{"formula": "(101) surface of α-cristobalite SiO2 with 4.9 Q³ silanols/nm²", "case": "band of the bend of OH bonded to Ge (the lower in wavenumber of 2 such; one mode per cell) at the reacting site after the step Ge-O-H* + Hf(NMe2)4 → Ge-O-Hf(NMe2)3* + HNMe2 (earlier: GeCl4 binds at O-H and loses Cl as HCl, then H2O replaces the grafted group's Cl with OH, releasing HCl (three times)), lateral cell size 1.6 nm²", "xc": "r2SCAN+rVV10", "remark": "not checked against measurements; the product may have lower forms", "absolute IR intensity A per cell (E-field perpendicular to the surface) [km/mol]": 12}
{"formula": "(2×1)-reconstructed Si(100) surface with each dimer capped by one NH2 and one H and all NH2 on the same side of the row", "case": "band of the symmetric N-H stretch of NH2 bonded to Hf and Si (one mode per cell) at the reacting site after the step N-H* + Hf(NEtMe)4 → N-Hf(NEtMe)3* + HNEtMe, lateral cell size 1.2 nm²", "xc": "r2SCAN+rVV10", "remark": "not checked against measurements; the product may have lower forms", "absolute IR intensity A per cell (E-field perpendicular to the surface) [km/mol]": 0.6}
{"formula": "bare Ru(0001) surface", "case": "band of the bend of CH bonded to two C and Ru (the 7th highest in wavenumber of 7 such; 6 modes per cell) at the reacting site after the step RuCp2 → Ru(C5H5)* + C5H5*, lateral cell size 1.0 nm²", "xc": "PBEsol", "remark": "not checked against measurements; the product may have lower forms", "absolute IR intensity A per cell (E-field perpendicular to the surface) [km/mol]": 41}
{"formula": "amorphous InGaZnO4 slab bearing 6.9 OH per square nanometer of surface", "case": "band of the bend of OH bonded to Ga and In (the higher in wavenumber of 2 such; one mode per cell) at the reacting site before the step O-MoO2Cl* + H2O → O-MoO2(OH)* + HCl (earlier: MoO2Cl2 binds at O-H and loses Cl as HCl), lateral cell size 1.2 nm²", "xc": "r2SCAN+rVV10", "remark": "not checked against measurements; one small patch, and a learned potential made the glass", "absolute IR intensity A per cell (E-field perpendicular to the surface) [km/mol]": 0.4}
{"formula": "β-Si3N4(0001) with 6.0 NH2 and 6.0 NH per nm²", "case": "band of the scissor of NH2 bonded to Si (one mode per cell) at the reacting site before the step N-H* + SiHCl3 → N-SiHCl2* + HCl, 1.5 nm² cell", "xc": "rev-vdW-DF2", "remark": "not checked against measurements", "absolute IR intensity A per cell (E-field perpendicular to the surface) [km/mol]": 28}